Calculated properties

We ran PBEsol on a 5-atom Bi cluster on Si(100)-(2×1):H with one H on each dimer atom (most stable cluster geometry obtained, surface reaction not included) (remark: the same calculation in r2SCAN+rVV10 missed its lab check; rests on an intact structure that is metastable against reacting with the surface) and found that its −E_form per atom of the adsorbed cluster, relative to isolated adatoms (positive = stable) is 1.90 eV, its binding energy of one atom to the rest of the adsorbed cluster, relative to an isolated adatom (positive if bound) is 1.42 eV and its fragmentation energy, N → 3 + 2 atoms, both fragments adsorbed is 2.38 eV. When 2-atom W cluster on the TiN(111) surface terminated with a monolayer of NH substituting for the next N layer (most stable cluster geometry obtained, surface reaction not included) is calculated with PBEsol (remark: the same calculation in r2SCAN+rVV10 missed its lab check; rests on an intact structure that is metastable against reacting with the surface; an idealized termination), the −E_form per atom of the adsorbed cluster, relative to isolated adatoms (positive = stable) is 0.33 eV, the binding energy of one atom to the rest of the adsorbed cluster, relative to an isolated adatom (positive if bound) is 0.67 eV, the formation energy per atom with respect to bulk metal is 3.33 eV and the binding energy per atom relative to free atoms (positive = bound) is 5.82 eV.